According to DLPNO-CCSD(T)/CBS//B3LYP-D4 plus ωB97M-V/SMD solvation, GeH(SiH3)F-H + H2O (aqueous Ge-H cleavage, SiGe cluster model) (associative pathway in pure water, 3 extra explicit H2O) (remark: this method missed its lab check; no saddle was found, so a constrained structure stands in for it) has a ΔG of TS1 for Ge-O bond formation at 25 °C with respect to the separate reactants of 25.1 kJ/mol. According to PBE0-D3(BJ)/SMD//B3LYP-D4 with 12 explicit outer waters, the aqueous equilibrium [TiF(H2O)5]³⁺ + F⁻ ⇌ [TiF2(H2O)4]²⁺ + H2O (remark: the same calculation in ωB97M-V/SMD missed its lab check; the method's mean absolute error on like measurements is 2.2 log units) has a log10 of the association constant at 25 °C of 10.1. At the hybrid DFT (HSE06) level, beryllium-site carbon (C_Be) in alpha-BeO (remark: the host's gap may be too narrow) shows a transition level (3−/4−) above E_v of 7.88 eV and a transition level (3−/4−) below E_c of 1.69 eV. According to DD-r2SCAN, gallium-site chromium (Cr_Ga) in indium gallium zinc oxide (InGaZnO4) [P2/m] (cation-ordered cell, minimum-energy defect configuration for every charge state) (remark: the supercell may bias an open shell's anisotropy; not checked against measurements) has a lowest eigenvalue of the elastic dipole tensor in charge state +2, with the Fermi level at the VBM (positive for lattice expansion) of -1.7 eV, a middle principal elastic dipole moment at charge +2, Fermi level at VBM (sign convention: positive expands the crystal) of 3.2 eV and a highest elastic dipole principal value for the defect with charge +2, Fermi level at the top of the valence band (expansion positive) of 9.8 eV. According to RPBE//rev-vdW-DF2, *CH3CNC → *CH2CNC + *H over Ru(0001) has a transition-state energy relative to the adsorbed reactant of 0.47 eV. At the ωB97M-V//ωB97X-D3(BJ) level, gaseous Si(nPr)Cl2 (name: dichloro(propyl)silicon) (remark: not checked against measurements) shows an ionisation energy (vertical) of 8.10 eV, an adiabatic ionization energy (AIE) of 6.87 eV, an EA_vert of 1.36 eV and an anion vertical detachment energy of 2.98 eV. According to r2SCAN+rVV10, the reaction SiH4(g) → SiH3* + H* (dissociative adsorption) at the two atoms of one dimer (bare Ge and bare Ge) on 2×1-reconstructed clean Ge(001) surface at +1.5% biaxial in-plane strain (surface cell area 2.64 nm²) has a ZPE contribution to the surface reaction barrier E_a, referenced to the adsorbed reactant of -0.05 eV, a ZPE correction to the transition state energy, referenced to the separated reactants of -0.02 eV, a ΔE_ZPE of adsorption, prior to reaction of 0.03 eV and a change in the product's energy relative to the separated reactants on including ZPE of 0.04 eV. According to HSE06-D3(BJ)//r2SCAN+rVV10, the reaction Si2H6(g) + H* → SiH3* + SiH4(g) (exchange with a surface group; the molecule's Si atom gives one of its own H atoms to the leaving group, and takes the surface's) at a surface Si atom on H-covered Si(001)-2×1, with one Ge atom just under the site (2.36 nm² cell) (remark: not checked against measurements) has a transition-state energy relative to the adsorbed state of 1.87 eV, an apparent activation energy (TS relative to the separated reactants) of 1.34 eV, an activation energy of the reverse reaction starting from the adsorbed products of 1.93 eV and an overall energy barrier including desorption (largest rise from any state to a later one) of 1.87 eV. At the r2SCAN on HSE06 geometries level, a defect pair of silicon-site phosphorus and oxygen-site nitrogen (P_Si–N_O) in alpha-quartz SiO2 [P3_221] (charge -1, spin 1/2, about C1 symmetry, nucleus: Si with 4 O at 1.60 to 1.62 Å, 2.99 Å from the atom with the most spin) (remark: this charge is never the stable one; the isotropic part lacks core polarization) shows an A_iso(²⁹Si) of 9.91 MHz and an axial component b of the ²⁹Si hyperfine tensor (A∥ = a + 2b) of 0.51 MHz. According to RPBE, the coincidence interface of B20 CoSi(001) with N-terminated TiN(111) (coincidence-site match of 6:15 surface cells, θ = 0°, TiN strain 1.5%, -2.4%) (remark: the same calculation in r2SCAN missed its lab check; an idealized interface; the interface was relaxed in a higher electronic state; its electronic or magnetic state is unsure) has a work of adhesion per unit area of 1.13 J/m2 and a W_sep, each face keeping its interfacial atoms of 1.13 J/m2. According to r2SCAN+rVV10, a slab model of the orthorhombic Pca21 ZrO2 (110) surface (free-standing, 3 cation layers) (bulk P ∥ c, clean slab) (remark: not checked against measurements; the film left that phase as it relaxed, and what it became depends on the search) has a slab energy in excess of the bulk crystal divided by the total area of both surfaces of 1.785 J/m2, an energy above the bulk monoclinic (P21/c) polymorph of 1415.0 meV per cation and a magnitude of the vacuum potential step across the slab of 0.00 eV. According to scalar-relativistic r2SCAN, the Al–Os pair (neutral atoms, isolated) (putative electronic ground state) has a HOMO energy at 1.2 Å of -4.41 eV, a HOMO energy at 1.3 Å of -3.78 eV, a HOMO energy at 1.4 Å of -4.60 eV, a HOMO energy at 1.5 Å of -4.13 eV, a HOMO energy at 1.6 Å of -4.50 eV and a HOMO energy at 1.8 Å of -4.40 eV. According to HSE06 + Boltzmann transport with a constant mean free path, Hf3AlN [Cmcm] (r2SCAN structure, axes a < c < b) (remark: the same calculation in r2SCAN missed its lab check; so anisotropic that a polycrystal's value can lie far from the mean) has an ordinary Hall coefficient for B ∥ a and ω_cτ ≪ 1 at 295 K (R_H < 0 for electrons) of 17.5 ×10⁻¹⁰ m³/C, an initial slope dρ_H/dB of the ordinary Hall resistivity for B ∥ b at 295 K (negative if electron-like) of 0.947 ×10⁻¹⁰ m³/C, a low-field ordinary Hall coefficient R_H at 295 K for B ∥ c of -2.17 ×10⁻¹⁰ m³/C and a direction-averaged ordinary low-field Hall coefficient R_H at 295 K (negative for electrons) of 5.44 ×10⁻¹⁰ m³/C. According to harmonic transition-state theory on r2SCAN+rVV10//rev-vdW-DF2, scission of chemisorbed PH3 into adsorbed PH2 and adsorbed H on CsCl-type RuSi(110) with Ru/Si termination (remark: the same calculation in rev-vdW-DF2 missed its lab check on barriers; the saddle is mainly another motion than the bond's breaking) has a base-10 logarithm of the forward reaction rate constant in s⁻¹ at 200 °C of 9.4, a base-10 logarithm of the forward reaction rate constant in s⁻¹ at 300 °C of 9.8, a base-10 logarithm of the forward reaction rate constant in s⁻¹ at 400 °C of 10.1, a log10 of the backward rate constant in site⁻¹ s⁻¹ at 300 °C and unit coverages of 8.5 and a reactive sticking coefficient at 300 °C (log10) of 0.0. At the DFT (PBEsol) level, the bcc W Σ3(111)[1-10] symmetric tilt grain boundary with interstitial O (O boundary coverage Γ = 1/(0.17 nm²), extension normal to the boundary at 0 K with the in-plane lattice clamped, bicrystal with 30 sites, least width 4.5 Å and 14 Å between adjacent boundaries) (remark: not checked against measurements; usually a few % past an instability) shows a peak normal stress σ_max in an ab initio tensile test of 22.8 GPa. At the a collision-limit estimate on r2SCAN-D4//PBE0-D3(BJ) level, the gas-phase reaction Si(vinyl)Cl3 → SiCl3 + vinyl (remark: not checked against measurements) shows an upper limit of log10 k∞ (k∞ in s⁻¹) at 200 °C of -23.2, an upper limit of log10 k∞ (k∞ in s⁻¹) at 300 °C of -15.8 and an upper limit of log10 k∞ (k∞ in s⁻¹) at 400 °C of -10.6. According to optB88-vdW//rev-vdW-DF2, *CH2C(O)CHCO → *CHC(O)CHCO + *H over Co(0001) (remark: not checked against measurements) has a surface reaction energy ΔE, each adsorbate in its own cell of 0.36 eV. At the HSE06 + Boltzmann transport with a constant relaxation time level, B2 PdBe (crystal structure from r2SCAN) (remark: the same calculation in r2SCAN missed its lab check on Hall coefficients for a constant mean free path; the lattice has imaginary phonons at 295 K in one or more functionals; the mean Hall coefficient's sign depends on the scattering that is assumed) shows an ordinary low-field Hall coefficient R_H at 295 K (negative for electrons) of 0.600 ×10⁻¹⁰ m³/C. At the RPBE level, the BCC Ta (110)/HCP Ru (0001) heterostructure (from bottom to top, interface supercell of 9:11 surface cells, strain no more than 0.1%, close-packed rows 5° off those of the crystal before) (remark: the same calculation in r2SCAN missed its lab check; an idealized interface) shows a W_a for Ru over Ta of 4.59 J/m2. According to rev-vdW-DF2, the band of the C-C stretch of CH bonded to C and Si (one mode per cell) at the reacting site after the step C2H2(g) → C2H2* (at the two atoms of one dimer (bare Si and bare Si)) on otherwise H-covered Si(001)-2×1 (2.4 nm² cell) (remark: not checked against measurements; the product may have lower forms) has an infrared band strength per cell for out-of-plane polarisation of 0.1 km/mol. According to rev-vdW-DF2, EtOH adsorbed on Mo(110), with half a layer of O in threefold hollows (2×1) (coverage 0.89 per nm², intact) has a shortest bond length between an O atom of the adsorbate and an Mo atom of the surface of 2.38 angstrom. At the CCSD(T)//PBE0-D3(BJ) level, the gas-phase reaction FeBr2 → FeBr + Br (remark: a ground state's spin is unsure; a large T1 diagnostic) shows a bond strength as the dissociation enthalpy at T = 298 K of 431.7 kJ/mol. At the ωB97M-V/C-PCM//B3LYP-D4 with no outer waters level, the aqueous-phase association [MoOF4(HF)] + HF ⇌ [MoF6(H2O)] (remark: not checked against measurements, and ωB97M-V/SMD's mean absolute error on binding constants is 8.1 log units) shows a log K at 25 °C of -18.2. According to DD-PBE0 on HSE06 geometries, gallium-site platinum (Pt_Ga) in hexagonal GaN (charge 0, spin 3/2, about C3v symmetry, nucleus: Ga with 4 N at 1.95 to 1.96 Å, 5.17 Å from the atom with the most spin) (remark: the isotropic part lacks core polarization) has an isotropic hyperfine parameter a(⁶⁹Ga) of -1.90 MHz and an anisotropic part (A∥ − a_iso)/2 of the ⁶⁹Ga hyperfine interaction of 0.15 MHz. According to PBE0-D3(BJ), the gas-phase reaction SnH3(NHMe) → SnH2 + MeNH2 (remark: not checked against measurements) has a one-step activation enthalpy at 298 K of 181.9 kJ/mol and an entropy of activation at 298 K and 1 bar (one step) of -2 J/(mol K). At the PBEsol + Boltzmann transport level, CsCl-type NiAl(100) (Al-term.) + 1 F(ads) per cell (cell cross-section parallel to the surface: 131 Å²) (remark: the same calculation in r2SCAN missed its lab check on pure metals) shows a complement of the specularity parameter, 1 - p (0 for specular scattering) of 0.062, a Δρ·d per surface, thick-film limit of 0.71 μΩ cm nm, a defect cross-section for diffuse scattering of 5.1 Å² and a Δ(ρt) relative to the clean surface, per defect per nm² of 0.59 μΩ cm nm. At the r2SCAN+rVV10 level, Hf(NMe2)4 adsorbed on bare rutile TiO2(110) (coverage 0.87 per nm², intact) (remark: partly dissociated, with a bond stretched by over 18%; the gap nearly closes, so it's sensitive to the cell and method; at best metastable, as a reacted form is lower in r2SCAN+rVV10) shows a shortest bond length between an Hf atom of the adsorbate and an O atom of the surface of 2.17 angstrom, a shortest bond length between an N atom of the adsorbate and an Ti atom of the surface of 2.10 angstrom, a maximum change in Hf–N bond length upon adsorption of 0.375 angstrom, a maximum change in C–N bond length upon adsorption of 0.037 angstrom and a maximum change in C–H bond length upon adsorption of -0.018 angstrom. At the ωB97M-V/SMD//B3LYP-D4 level, aqueous Si-O scission with H2O2 as the etching species (no O-O cleavage, Si(OH)2F-OSiH3 cluster for SiO2) (3 extra explicit H2O, [etchant] = 1 M, associative pathway) (remark: this method missed its lab check) shows a gas-phase electronic contribution to the activation free energy at 25 °C of -1.5 kJ/mol, a continuum solvation term of the activation Gibbs energy ΔG‡ at 25 °C of 12.8 kJ/mol, a zero-point component ΔE_ZPE of the Gibbs activation energy at 25 °C of 4.7 kJ/mol, a thermal enthalpy component of the free energy barrier at 25 °C of -6.9 kJ/mol and a −TΔS‡ at 25 °C of 68.5 kJ/mol. At the binary-encounter-Bethe (BEB) theory on Hartree-Fock orbitals with an ωB97M-V threshold level, gaseous CH2FCHF2 (name: 1,1,2-trifluoroethane) (remark: not checked against measurements; its ionization threshold is unsure) shows an electron-impact TICS at 200 eV of 6.24 Å², an electron-impact TICS at 500 eV of 4.10 Å² and an electron-impact TICS at 1000 eV of 2.60 Å². According to rev-vdW-DF2, an ordered monolayer of the alcohol C4H10O (R-OH → RO* + H*, R = butyl, H* on a surface anion) on bare α-Al2O3(0001) (5.11 molecules per nm², 1 per cell) (remark: this kind of calculation missed its lab check) has a coating thickness t (highest atom of the surface before coating to highest atom of the monolayer, H ignored) of 6.4 angstrom. According to transition-state theory on r2SCAN+rVV10, (cyclopentadienyl)tris(dimethylamido)hafnium adsorbed on a full inhibitor layer of 1,3-dimethylimidazol-2-ylidene (bound by IMe + H* → C5H9N2*; 0.8 per nm²) on amorphous HfO2 surface bearing 6.7 OH groups per nm² (supercell area 1.19 nm², p_gas = 10 Pa) (remark: not checked against measurements; it binds more strongly between the inhibitors; one patch of a glass that a learned potential made; with estimated vibrations) has a base-10 logarithm of the equilibrium fractional coverage of the intact adsorbate at 250 °C, without reactions of -7.3. According to rev-vdW-DF2, the reaction Ru(acac)* → Ru* + acac* on Al-terminated RuAl(100) (acac: acetylacetonate) (remark: this method puts whole depositions too far uphill) has a surface reaction energy ΔE, each adsorbate in its own cell of 0.35 eV.